Simulation summary

formula  symmetry  theory  BSE absorption cross-section at the first N K-edge peak [Mb]
NSOF7  #1  the Bethe-Salpeter equation for an X-ray absorption spectrum (on r2SCAN's bands)  8.15
(NO)(SO2)(BF4)  #1  the Bethe-Salpeter equation for an X-ray absorption spectrum (on r2SCAN's bands)  15.98